We ran r²SCAN on neutral nitrogen in an interstitial position in YTe2 [P4/nmm, #129] (24-atom host supercell) (remark: doubtful) and found that its near-Fermi-level density of states (DOS, window half-width ≈ 0.4 eV) is 0.372 states/eV per atom.
When HfPd5Al [P4/mmm, #123] is calculated with GGA-PBEsol (remark: doubtful), the near-Fermi-level density of states (DOS, window half-width ≈ 0.4 eV) is 0.211 states/eV per atom.
When a neutral thorium-on-magnesium antisite in C15 Mg2Th (24-atom host supercell) is calculated with r²SCAN, the near-Fermi-level density of states (DOS, window half-width ≈ 0.4 eV) is 0.939 states/eV per atom.
We ran GGA-PBEsol on a tin substitutional on germanium in L12 Ni3Ge (substituted fraction x = 1/8) and found that its near-Fermi-level density of states (DOS, window half-width ≈ 0.4 eV) is 0.705 states/eV per atom.
When YCo4Sn2Ge4 [I-42m, #121] is calculated with HSE12s, the near-Fermi-level density of states (DOS, window half-width ≈ 0.4 eV) is 0.283 states/eV per atom.
We ran r²SCAN on a ruthenium substitutional on iridium in Ti4MnIr [P4/mmm, #123] (substituted fraction x = 1/4) and found that its near-Fermi-level density of states (DOS, window half-width ≈ 0.4 eV) is 1.059 states/eV per atom, its spin polarisation in the vicinity of the Fermi level is -23.37 % and its maximum site-projected spin moment is 1.627 μB.
When Y5S6 [C2/m, #12] is calculated with HSE, the near-Fermi-level density of states (DOS, window half-width ≈ 0.4 eV) is 0.304 states/eV per atom.
When an iron substitutional on niobium in NbS [P-6m2, #187] (25% Fe-doped) is calculated with LDA+SOC, the near-Fermi-level density of states (DOS, window half-width ≈ 0.4 eV) is 0.653 states/eV per atom, the net magnetic moment of the simulation cell (spin only) is 0.000 μB and the maximum site-projected spin moment is 0.000 μB.
When a neutral rhodium vacancy in Mg2ZrRh [F-43m, #216] (32-atom host supercell) is calculated with r²SCAN, the near-Fermi-level density of states (DOS, window half-width ≈ 0.4 eV) is 0.736 states/eV per atom.
When Sn substituting for Al (site 1 of 3) in Pd13Al9 [P-3m1] (1 in 18) is calculated with r²SCAN, the near-Fermi-level density of states (DOS, window half-width ≈ 0.4 eV) is 0.294 states/eV per atom.
We ran TM on a sulfur substitutional on carbon (next to 2 Ge and 2 Si) in ordered Ge1.5Si3.5C [Cm, #8] (substituted fraction x = 1/6) and found that its near-Fermi-level density of states (DOS, window half-width ≈ 0.4 eV) is 0.125 states/eV per atom.
When Mn substituting for Cr (site 2 of 2) in LaCr4Se8 [R-3m] (1 in 8) is calculated with r²SCAN, the near-Fermi-level density of states (DOS, window half-width ≈ 0.4 eV) is 0.255 states/eV per atom, the spin polarisation in the vicinity of the Fermi level is 77.94 %, the net magnetic moment of the simulation cell (spin only) is 23.05 μB and the maximum site-projected spin moment is 3.414 μB.
We ran r²SCAN on Fe11CoB4 [Pm, #6] and found that its near-Fermi-level density of states (DOS, window half-width ≈ 0.4 eV) is 0.518 states/eV per atom, its spin polarisation in the vicinity of the Fermi level is -45.77 %, its maximum site-projected spin moment is 2.717 μB and its energy of mixing ΔE_mix (reference states: Fe3B and Co3B, both in space group Pnma) is 8.764 meV/atom.
When a neutral platinum-on-palladium antisite (5-fold site) in Ca2PtPd3Si4 [P-4m2, #115] (40-atom host supercell) is calculated with GGA-PBEsol, the near-Fermi-level density of states (DOS, window half-width ≈ 0.4 eV) is 0.459 states/eV per atom.
We ran r²SCAN on a (11-20) slab of Sc2AsTe [P63/mmc, #194] (5.9 Å thick) and found that its near-Fermi-level density of states (DOS, window half-width ≈ 0.4 eV) is 0.567 states/eV per atom.
When In substituting for Mg (next to 6 Mg and 8 Y) in Mg3Y4Ga [P4/mmm] (1 in 12) is calculated with r²SCAN, the near-Fermi-level density of states (DOS, window half-width ≈ 0.4 eV) is 0.777 states/eV per atom.
As measured, U2AsN2 (P-3m1) has an ordered moment of 1.3 μB (for U, 4.2 K). When U2AsN2 [P-3m1, #164] is calculated with r²SCAN, the near-Fermi-level density of states (DOS, window half-width ≈ 0.4 eV) is 0.794 states/eV per atom, the spin polarisation in the vicinity of the Fermi level is 96.48 % and the maximum site-projected spin moment is 1.306 μB.
When Pb substituting for Ga (next to 3 Pd, 2 Pt and 6 Ti) in Ti2PtPdGa2 [P-6m2] (1 in 12) is calculated with r²SCAN+SOC, the near-Fermi-level density of states (DOS, window half-width ≈ 0.4 eV) is 0.645 states/eV per atom.
We ran HISS on CoAgCu5 [P1, #1] and found that its near-Fermi-level density of states (DOS, window half-width ≈ 0.4 eV) is 0.222 states/eV per atom and its maximum site-projected spin moment is 1.982 μB.
We ran HSEsol on HfPd3Te7Se [P3m1, #156] and found that its near-Fermi-level density of states (DOS, window half-width ≈ 0.4 eV) is 0.347 states/eV per atom.
When a strontium substitutional on lanthanum (6-fold site) in La3Al2 [P4/mbm, #127] (substituted fraction x = 1/18) is calculated with GGA-PBEsol, the near-Fermi-level density of states (DOS, window half-width ≈ 0.4 eV) is 1.284 states/eV per atom.
When a neutral zirconium-on-rhodium antisite in ZrRhCuSi2 [I-4m2, #119] (25-atom host supercell) is calculated with HISS, the near-Fermi-level density of states (DOS, window half-width ≈ 0.4 eV) is 0.328 states/eV per atom.
We ran HSE on a neutral palladium vacancy (next to 3 Ag, 6 Pd and 5 Sc) in Sc3Pd4Ag [R-3m, #166] (32-atom host supercell) and found that its near-Fermi-level density of states (DOS, window half-width ≈ 0.4 eV) is 0.463 states/eV per atom.
When HfTi4NbN6 [P3m1, #156] is calculated with r²SCAN, the near-Fermi-level density of states (DOS, window half-width ≈ 0.4 eV) is 0.408 states/eV per atom.